At the SOGGA level, In6NPSb4 (Pmm2) shows a DOS within ~0.4 eV of E_F of 0.130 states/eV per atom.
At the HSE06 hybrid DFT level, LaYH4 (P4/mmm) (1 + 1 superlattice) shows a cell volume per atom of 13.3 A^3/atom.
According to r2SCAN meta-GGA, NaSr2LaSe4 (P2/m) (-0.5% biaxial strain parallel to (001)) has a cell volume per atom of 29.4 A^3/atom.
At the TM level, SnB2TiS6 (R-3) (-0.5% biaxial strain parallel to (0001)) shows a computed bandgap energy of 0.20 eV.
According to mBEEF, La2Al2Se (R-3m) has a formation enthalpy of -1.20 eV atom⁻¹.
According to DFT-LDA, GaIn4BAs6 (Cm) has a computed bandgap energy of 0.00 eV.
According to r2SCAN meta-GGA, ScNi2Si2 (I4/mmm) has a DOS within ~0.2 eV of E_F of 0.648 states/eV per atom.
According to DFT (PBEsol), K2PtSeS (C2/c) has a cell volume per atom of 25.1 A^3/atom.